compound & space group & method & result \\
\hline
FeWTa2 & Fm-3m & r2SCAN meta-GGA & unscreened plasma energy of the conduction electrons 3.89 eV; lowest plasmon energy 22.28 eV; percentage of solar radiation absorbed by an opaque slab 38 %; daylight transmittance of a 10 nm film 11 %; mean imaginary dielectric constant ε₂ due to interband transitions at wavelengths of 800 to 2500 nm 48 \\
Ga4Pt5Pd4 & I4/m & r2SCAN meta-GGA & mean Bader charge on palladium atoms -0.21 e; mean Bader charge on platinum atoms -0.51 e; mean Bader charge on gallium atoms 0.85 e \\
SnGa6Zn & P4/mmm & r2SCAN meta-GGA & reflectivity for light of wavelength 450 nm 92 %; reflectivity for light of wavelength 550 nm 92 %; reflectivity for light of wavelength 633 nm 92 %; reflectivity for light of wavelength 650 nm 92 % \\
Cs3HBr2 & P-3m1 & r2SCAN+rVV10 & electron density-of-states effective mass 0.50 mₑ; effective density of states in the conduction band at room temperature 8.8e+18 cm⁻³; energy separation between the two lowest conduction bands 0.73 eV; mh 21 mₑ; valence band DOS mass 19 mₑ; 300 K effective density of valence-band states NV 2.1e+21 cm⁻³ \\
Ac2TbNa3S6 & C2/m & r2SCAN+rVV10 & shortest Tb–S bond length 2.78 Å; shortest Na–S bond length 2.85 Å; shortest Ac–S bond length 2.94 Å \\
SnTi4C2P & P-6m2 & r2SCAN meta-GGA & bulk modulus B 165 GPa \\
La2GeRuO8 & C2 & r2SCAN meta-GGA & principal component of the electric field gradient at the germanium site -3.99 ×10²¹ V/m²; η of the EFG at Ge 0.32; magnitude of the Ge quadrupole coupling constant 18.9 MHz; frequency of the uppermost Ge NQR line 3.12 MHz; principal component of the electric field gradient at the ruthenium site 13.7 ×10²¹ V/m²; η of the EFG at Ru 0.46 \\
Ni4Si & I4/m & r2SCAN meta-GGA & average QTAIM atomic volume of Ni 10.3 Å³; average QTAIM atomic volume of Si 10.9 Å³ \\